Simulation summary

| formula | space group | system | theory | remark | result |
|---|---|---|---|---|---|
| rhombohedral Au3SbS3 | No. 161 | As substituting for S (AsS) | r²SCAN with HSE06 band edges | - | charge-state transition level (+/0) referenced to the VBM 0.49 eV; charge-state transition level (+/0) under the CBM 1.51 eV; charge-state transition level (0/-) referenced to the VBM 0.96 eV; charge-state transition level (0/-) under the CBM 1.05 eV |
| rhombohedral RbZn2(BO3)Cl2 | No. 155 | Li substituting for Zn (LiZn) | r²SCAN with HSE06 band edges | further charges may be stable | charge-state transition level (0/-) referenced to the VBM 1.75 eV; charge-state transition level (0/-) under the CBM 3.86 eV |
| monoclinic AgZnInTe3 | No. 8 | vacant Te site (VTe), site 2a at 0.49 0 0.25 | hybrid DFT (HSE06) | further charges may be stable | charge-state transition level (2+/0) referenced to the VBM 0.16 eV; charge-state transition level (2+/0) under the CBM 0.86 eV |
| monoclinic Zn4V2O9 | No. 4 | Mn substituting for Zn (Mn_Zn), site 2a at 0.28 0.7 0.39 | hybrid DFT (HSE06) | - | charge-state transition level (3+/2+) referenced to the VBM 0.29 eV; charge-state transition level (3+/2+) under the CBM 3.70 eV; charge-state transition level (2+/+) referenced to the VBM 0.64 eV; charge-state transition level (2+/+) under the CBM 3.35 eV; charge-state transition level (+/0) referenced to the VBM 1.77 eV; charge-state transition level (+/0) under the CBM 2.22 eV |
| GaAl4P5 | Imm2 | P vacancy, site 2b at 0 0.5 0.75 | r²SCAN with HSE06 band edges | further charges may be stable | charge-state transition level (3+/+) referenced to the VBM 0.37 eV; charge-state transition level (3+/+) under the CBM 1.90 eV; charge-state transition level (+/-) referenced to the VBM 1.63 eV; charge-state transition level (+/-) under the CBM 0.65 eV |
| BaAgTeF | P4/nmm | Ag vacancy | r²SCAN+rVV10 with HSE06 band edges | - | charge-state transition level (0/-) referenced to the VBM 0.07 eV; charge-state transition level (0/-) under the CBM 2.45 eV |
| AgHg2AlS4 | I-42m | Ni on Al's site | hybrid DFT (HSE06) | - | charge-state transition level (0/-) referenced to the VBM 0.54 eV; charge-state transition level (0/-) under the CBM 1.03 eV |
| rhombohedral CdSnF6 | No. 148 | Al substituting for Sn (AlSn) | DD-RSH-CAM | further charges may be stable | charge-state transition level (+/0) referenced to the VBM 3.68 eV; charge-state transition level (+/0) under the CBM 6.66 eV; charge-state transition level (0/-) referenced to the VBM 4.22 eV; charge-state transition level (0/-) under the CBM 6.12 eV |